Computed values

Crystal  Symmetry  Case  Theory  Remark  Result
rhombohedral BiInSe2  R3m, No. 160  valence-band holes  r²SCAN + spin-orbit coupling  The undoped crystal's own electrons and holes change the coefficient by 10 μV/K or more up to 10¹⁸ per cm³ at 300 K, up to 10¹⁹ at 600 K and up to 10²⁰ at 900 K, and the second set's often at heavier doping and lower temperature too. Those values hang on the gap, and on giving electrons and holes the same relaxation time. r2SCAN usually makes a gap too narrow. HSE06 gives these bands a gap of 0.20 eV  Seebeck coefficient α for a doping density of 1e+18/cm³ at 300 K 350 uV/K; Seebeck coefficient α for a doping density of 1e+19/cm³ at 300 K 196 uV/K; Seebeck coefficient α for a doping density of 1e+20/cm³ at 300 K 117 uV/K; Seebeck coefficient α for a doping density of 1e+21/cm³ at 300 K 46 uV/K
monoclinic Sr2AlSiP  P2_1/m, No. 11  conduction-band electrons  r²SCAN + spin-orbit coupling  The undoped crystal's own electrons and holes change the coefficient by 10 μV/K or more up to 10¹⁹ per cm³ at 600 K and up to 10²⁰ at 900 K, and the second set's often at heavier doping and lower temperature too. Those values, of which some even have their sign reversed, hang on the gap, and on giving electrons and holes the same relaxation time. r2SCAN usually makes a gap too narrow. HSE06 gives these bands a gap of 0.73 eV  Seebeck coefficient α for a doping density of 1e+18/cm³ at 300 K -550 uV/K; Seebeck coefficient α for a doping density of 1e+19/cm³ at 300 K -353 uV/K; Seebeck coefficient α for a doping density of 1e+20/cm³ at 300 K -168 uV/K; Seebeck coefficient α for a doping density of 1e+21/cm³ at 300 K -43 uV/K
BaBi6O4(PO4)4  P-1  electrons  r²SCAN + spin-orbit coupling  -  Seebeck coefficient α for a doping density of 1e+18/cm³ at 300 K -690 uV/K; Seebeck coefficient α for a doping density of 1e+19/cm³ at 300 K -492 uV/K; Seebeck coefficient α for a doping density of 1e+20/cm³ at 300 K -294 uV/K; Seebeck coefficient α for a doping density of 1e+21/cm³ at 300 K -97 uV/K
rhombohedral MgPtF6  R-3, No. 148  conduction-band electrons  r²SCAN + spin-orbit coupling  The electrons are so heavy that they may hop rather than move in bands, which the calculation assumes  Seebeck coefficient α for a doping density of 1e+18/cm³ at 300 K -780 uV/K; Seebeck coefficient α for a doping density of 1e+19/cm³ at 300 K -582 uV/K; Seebeck coefficient α for a doping density of 1e+20/cm³ at 300 K -384 uV/K; Seebeck coefficient α for a doping density of 1e+21/cm³ at 300 K -191 uV/K
Ba2InSbS5  Cmc21  electrons  HSE06 + spin-orbit coupling  -  Seebeck coefficient α for a doping density of 1e+18/cm³ at 300 K -558 uV/K; Seebeck coefficient α for a doping density of 1e+19/cm³ at 300 K -361 uV/K; Seebeck coefficient α for a doping density of 1e+20/cm³ at 300 K -175 uV/K; Seebeck coefficient α for a doping density of 1e+21/cm³ at 300 K -29 uV/K
orthorhombic KP  P2_12_12_1, No. 19  valence-band holes  r²SCAN + spin-orbit coupling  -  Seebeck coefficient α for a doping density of 1e+18/cm³ at 300 K 571 uV/K; Seebeck coefficient α for a doping density of 1e+19/cm³ at 300 K 374 uV/K; Seebeck coefficient α for a doping density of 1e+20/cm³ at 300 K 186 uV/K; Seebeck coefficient α for a doping density of 1e+21/cm³ at 300 K 62 uV/K
tetragonal Ca2MgSi2O7  P-42_1m, No. 113  conduction-band electrons  r²SCAN + spin-orbit coupling  -  Seebeck coefficient α for a doping density of 1e+18/cm³ at 300 K -404 uV/K; Seebeck coefficient α for a doping density of 1e+19/cm³ at 300 K -213 uV/K; Seebeck coefficient α for a doping density of 1e+20/cm³ at 300 K -69 uV/K
cubic Cs2GeCl6  Fm-3m, No. 225  valence-band holes  HSE06 + spin-orbit coupling  -  Seebeck coefficient α for a doping density of 1e+18/cm³ at 300 K 737 uV/K; Seebeck coefficient α for a doping density of 1e+19/cm³ at 300 K 539 uV/K; Seebeck coefficient α for a doping density of 1e+20/cm³ at 300 K 342 uV/K; Seebeck coefficient α for a doping density of 1e+21/cm³ at 300 K 154 uV/K